Simulation summary

When a hexagonal Ca$_6$MnN$_5$(11-22) slab (P6$_3$/mcm) is calculated with r2SCAN meta-GGA, the surface energy is 1.08 J/m2.
We ran r2SCAN meta-GGA on monoclinic Mn$_3$CoP$_4$ (Pm) and found that its volume is 12.1 Å³/atom.
In the lab, YVO4 (I41/amd) shows a density of 4.25 g/cm³ (zircon type, synthetic). When YVO4 (I41/amd) is calculated with r²SCAN+U, the density is 4.24 g/cm³ and the energy above competing phases is -194 meV/atom.
We ran r2SCAN meta-GGA on a cubic TiTc$_2$Sb(110) slab (Fm-3m) and found that its work function is 4.29 eV.
We ran r2SCAN meta-GGA on Zr3NbSe8 (R-3m) and found that its bulk modulus is 23 GPa.
When monoclinic Tb(SeO$_3$)F (P2$_1$/m) is calculated with HSE06 hybrid DFT (remark: 4f levels left out), the calculated band gap is 5.61 eV.
When orthorhombic Li$_2$HgSiSe$_4$ (Pmn2$_1$) is calculated with r²SCAN+rVV10, the density is 4.88 g/cm³, the energy above competing phases is -14 meV/atom and the cohesive energy is 3.28 eV/atom.
We ran r2SCAN meta-GGA on Ru4AlSi3 (I4/mmm) and found that its formation energy is -0.73 eV/atom.
When cubic pyrochlore yttrium digermanate is calculated with HSE06 hybrid DFT, the calculated band gap is 5.14 eV.
When an orthorhombic BaLaCuTe$_3$(010) slab (Cmcm) is calculated with r²SCAN+rVV10, the surface energy is 0.55 J/m2.
We ran RPBE on a luzonite-type In$_{0.75}$Ga$_{0.25}$As(100) slab (P-43m) (remark: on (100), C next to In, O to As and In) and found that its barrier to splitting gaseous CO2 in RPBE is 2.333 eV.
We ran r²SCAN+rVV10 on Na2AgGdBr6 (C2) and found that its density is 4.45 g/cm³, its energy above competing phases is 19 meV/atom and its cohesive energy is 3.49 eV/atom.